{"compound": "(2×1) Si(100) with F on every dimer atom, one each", "system": "etch step F2(g) → F (on a further Si) + F (on its neighbour Si and a further Si), with the surface's Si-Si parted (the first reaction of F2 near the Ge-Si back bond of (*Si)2GeF2; once the site has reacted with 1 F2; Ge in place of the reacting Si atom), periodic surface cell, 1.18 nm² in area", "method": "transition-state theory on HSE06-D3(BJ)//r²SCAN+rVV10", "remark": "r2SCAN+rVV10 missed its lab check on barriers; another bond may react more easily; the saddle may be that of another motion", "log10 of the rate per empty site in s⁻¹ for gas-phase reactant at 1 Torr crossing the barrier at 25 °C": 2.5, "log10 of the rate per empty site in s⁻¹ for gas-phase reactant at 1 Torr crossing the barrier at 250 °C": 2.9, "log10 of the rate per empty site in s⁻¹ for gas-phase reactant at 1 Torr crossing the barrier at 600 °C": 3.3}
{"compound": "low-cristobalite SiO₂(101) with 4.9 single silanol groups per square nanometre", "system": "reaction O-Si(nPr)(OMe)2* + H2O → O-Si(OH)(OMe)2* + C3H8 (co-reactant's ligand exchange; following O-H* + Si(nPr)(OMe)3 → O-Si(nPr)(OMe)2* + MeOH; the grafted Si is bonded to one O of the surface), slab model with a 1.63 nm² lateral cell", "method": "transition-state theory on rev-vdW-DF2//r²SCAN+rVV10", "remark": "r2SCAN+rVV10 missed its lab check on barriers; a higher saddle may lie on the way", "base-10 logarithm of the per-site rate (s⁻¹, per free site) of barrier crossing from the gas at 1 Torr and 100 °C": -20.5, "base-10 logarithm of the per-site rate (s⁻¹, per free site) of barrier crossing from the gas at 1 Torr and 200 °C": -15.8, "base-10 logarithm of the per-site rate (s⁻¹, per free site) of barrier crossing from the gas at 1 Torr and 300 °C": -12.7, "base-10 logarithm of the per-site rate (s⁻¹, per free site) of barrier crossing from the gas at 1 Torr and 400 °C": -10.5, "log10 of the rate constant in s⁻¹ from the adsorbed state at 100 °C": -16.6, "log10 of the rate constant in s⁻¹ from the adsorbed state at 200 °C": -10.5}